Calculated properties

ordered Cd0.8Hg0.2S (space group Imm2), under biaxial strain of +1% in the (001) plane | PET-MAD-S 1.6+D3(BJ) (machine-learned potential) | softest optical mode frequency at q = 0 (negative if unstable): 23.55 cm-1
ordered Zn2Sn0.5Si0.5O4 (space group F-43m) | SevenNet-l3i5 (machine-learned potential) | longitudinal sound velocity vl (polycrystalline): 5.999 km s⁻¹ | vt (polycrystal): 2.605 km s⁻¹ | θD from the mean sound velocity: 392.6 K
ordered Cd0.5Hg0.5S (space group P-4m2) | HSE06 | theoretical minimum direct band gap: 1.275 eV
ordered Zr0.6Ti0.4N (space group C2/m), under biaxial strain of -4.5% in the (100) plane | PBE | unit-cell parameter a: 10.03 Å | length of lattice vector b: 4.284 Å | c-axis lattice parameter: 6.743 Å | ρ_calc: 6.942 g/cm^3 | ⟨dNN⟩: 2.115 Å | min. Zr–1NN distance: 2.142 Å